Calculated properties

GFN1-xTB (tight binding) predicts that In8 N7 Sb1 (P-4m2, no. 115) has a C44 of 5.70 GPa, a VRH Poisson's ratio of 0.418, an estimated Vickers hardness (empirical correlation) of 1.838 GPa, a polycrystalline longitudinal elastic wave velocity v_l of 3.677 km/s, a v_t (polycrystal) of 1.383 km/s and a Debye temperature from elastic constants of 176.4 K.

MACE-MPA-0 (machine-learned potential) predicts that As1 Li1 Sr1 (P63/mmc, no. 194) has a C44 of 29.99 GPa, a VRH Poisson's ratio of 0.209, a polycrystalline longitudinal elastic wave velocity v_l of 4.538 km/s, a v_t (polycrystal) of 2.752 km/s and a Debye temperature from elastic constants of 314.4 K.

MACE-MPA-0 (machine-learned potential) predicts that Al4Ti3O12 (R-3) has a C44 of 124.4 GPa, a VRH Poisson's ratio of 0.276, a polycrystalline longitudinal elastic wave velocity v_l of 9.696 km/s, a v_t (polycrystal) of 5.395 km/s and a Debye temperature from elastic constants of 840.4 K.

SevenNet-0 (machine-learned potential) predicts that Fe5 Ga1 Zn2 (P4/mmm, no. 123) has a C44 of 75.19 GPa, a VRH Poisson's ratio of 0.356, a polycrystalline longitudinal elastic wave velocity v_l of 5.311 km/s, a v_t (polycrystal) of 2.508 km/s and a Debye temperature from elastic constants of 361.4 K.

PET-OMAD-S (machine-learned potential) gives In5P2As2Sb (R3m) a C44 of 21.99 GPa, a VRH Poisson's ratio of 0.302, an estimated Vickers hardness (empirical correlation) of 3.693 GPa, a polycrystalline longitudinal elastic wave velocity v_l of 4.019 km/s, a v_t (polycrystal) of 2.141 km/s and a Debye temperature from elastic constants of 233.8 K.

GFN1-xTB (tight binding) predicts that Al3 As1 P2 (P3m1, no. 156) has a C44 of 29.81 GPa, a VRH Poisson's ratio of 0.286, an estimated Vickers hardness (empirical correlation) of 5.214 GPa, a polycrystalline longitudinal elastic wave velocity v_l of 6.407 km/s, a v_t (polycrystal) of 3.506 km/s and a Debye temperature from elastic constants of 418.8 K.

Stillinger-Weber (force field) predicts that Cd3Hg2ZnSe6 (P3m1) (on the lattice of Cd3Hg2ZnS6) has a C44 of 26.59 GPa, a VRH Poisson's ratio of 0.338, a polycrystalline longitudinal elastic wave velocity v_l of 3.971 km/s, a v_t (polycrystal) of 1.967 km/s and a Debye temperature from elastic constants of 227.9 K.

rigid-ion Morse (force field) predicts that Ge2 O6 Sn1 (P-31m, no. 162) has a C44 of 136.3 GPa, a VRH Poisson's ratio of 0.259, a polycrystalline longitudinal elastic wave velocity v_l of 8.057 km/s, a v_t (polycrystal) of 4.595 km/s and a Debye temperature from elastic constants of 699.6 K.

DFT-r2SCAN gives RbCs5As2 (P3m1) a C44 of 2.67 GPa, a VRH Poisson's ratio of 0.368, a polycrystalline longitudinal elastic wave velocity v_l of 1.987 km/s, a v_t (polycrystal) of 0.908 km/s and a Debye temperature from elastic constants of 83.66 K.

MACE-MPA-0 (machine-learned potential) predicts that Al2 Co1 Fe1 Ir2 Sc2 (P-4m2, no. 115) has a C44 of 93.76 GPa, a VRH Poisson's ratio of 0.274, a polycrystalline longitudinal elastic wave velocity v_l of 5.423 km/s, a v_t (polycrystal) of 3.024 km/s and a Debye temperature from elastic constants of 410.4 K.

MACE-MPA-0 (machine-learned potential) predicts that Sc5IrIn4 (P4/mmm) has a C44 of 55.49 GPa, a VRH Poisson's ratio of 0.283, a polycrystalline longitudinal elastic wave velocity v_l of 4.189 km/s, a v_t (polycrystal) of 2.306 km/s and a Debye temperature from elastic constants of 275.1 K.

optB88-vdW gives Nb1 Pt3 (Pm-3m, no. 221) a C44 of 85.79 GPa, a VRH Poisson's ratio of 0.359, a polycrystalline longitudinal elastic wave velocity v_l of 4.506 km/s, a v_t (polycrystal) of 2.112 km/s and a Debye temperature from elastic constants of 280.6 K.

MACE-MPA-0+D3(BJ) (machine-learned potential) gives Cu2 O2 S1 Sb2 Se1 (P4mm, no. 99) a C44 of 44.27 GPa, a VRH Poisson's ratio of 0.327, a polycrystalline longitudinal elastic wave velocity v_l of 4.539 km/s, a v_t (polycrystal) of 2.302 km/s and a Debye temperature from elastic constants of 309.1 K.

PET-OMat-S (machine-learned potential) predicts that Ca1 Cl6 Hf1 (R-3, no. 148) has a C44 of 15.71 GPa, a VRH Poisson's ratio of 0.173, a polycrystalline longitudinal elastic wave velocity v_l of 2.941 km/s, a v_t (polycrystal) of 1.850 km/s and a Debye temperature from elastic constants of 198.2 K.

MACE-MPA-0 (machine-learned potential) predicts that Ti4CuNi (P4/mmm) has a C44 of 85.53 GPa, a VRH Poisson's ratio of 0.338, a polycrystalline longitudinal elastic wave velocity v_l of 6.155 km/s, a v_t (polycrystal) of 3.044 km/s and a Debye temperature from elastic constants of 411.8 K.

MACE-MPA-0 (machine-learned potential) gives Ba3 Se4 Zn1 (R-3c, no. 167) a C44 of 16.09 GPa, a VRH Poisson's ratio of 0.270, a polycrystalline longitudinal elastic wave velocity v_l of 3.518 km/s, a v_t (polycrystal) of 1.975 km/s and a Debye temperature from elastic constants of 203.3 K.

EAM (force field) gives Cu3 Ni3 Pt1 (R3m, no. 160) a C44 of 52.99 GPa, a VRH Poisson's ratio of 0.320, a polycrystalline longitudinal elastic wave velocity v_l of 4.463 km/s, a v_t (polycrystal) of 2.297 km/s and a Debye temperature from elastic constants of 336.6 K.

SevenNet-0 (machine-learned potential) predicts that Ca2 Sb2 Se1 Sr2 (I4/mmm, no. 139) has a C44 of 1.92 GPa and a VRH Poisson's ratio of 0.365.

PET-OMat-S (machine-learned potential) predicts that Y2PdMn3Ga4 (P-4m2) has a C44 of 36.88 GPa, a VRH Poisson's ratio of 0.310, a polycrystalline longitudinal elastic wave velocity v_l of 3.713 km/s, a v_t (polycrystal) of 1.950 km/s and a Debye temperature from elastic constants of 246.4 K.

PET-MAD-S 1.6 (machine-learned potential) predicts that F6 Pt1 Tl2 (P-3m1, no. 164) has a C44 of 11.37 GPa, a VRH Poisson's ratio of 0.310, a polycrystalline longitudinal elastic wave velocity v_l of 2.478 km/s, a v_t (polycrystal) of 1.300 km/s and a Debye temperature from elastic constants of 170.2 K.

MACE-MPA-0 (machine-learned potential) predicts that Lu3 O1 (R-3c, no. 167) has a C44 of 39.46 GPa, a VRH Poisson's ratio of 0.288, a polycrystalline longitudinal elastic wave velocity v_l of 3.384 km/s, a v_t (polycrystal) of 1.846 km/s and a Debye temperature from elastic constants of 221.8 K.

PET-OMat-S (machine-learned potential) gives Mg4HfAg5 (P4/mmm) a C44 of 49.05 GPa, a VRH Poisson's ratio of 0.324, a polycrystalline longitudinal elastic wave velocity v_l of 3.858 km/s, a v_t (polycrystal) of 1.968 km/s and a Debye temperature from elastic constants of 247.1 K.

MACE-MPA-0 (machine-learned potential) gives Ag6 Cu1 (R-3, no. 148) a C44 of 21.29 GPa, a VRH Poisson's ratio of 0.371, a polycrystalline longitudinal elastic wave velocity v_l of 3.498 km/s, a v_t (polycrystal) of 1.585 km/s and a Debye temperature from elastic constants of 205.9 K.

PET-OMat-S (machine-learned potential) predicts that Fe4 Ir1 Rh1 Si2 (P-4m2, no. 115) has a C44 of 91.46 GPa, a VRH Poisson's ratio of 0.344, a polycrystalline longitudinal elastic wave velocity v_l of 5.603 km/s, a v_t (polycrystal) of 2.736 km/s and a Debye temperature from elastic constants of 396.4 K.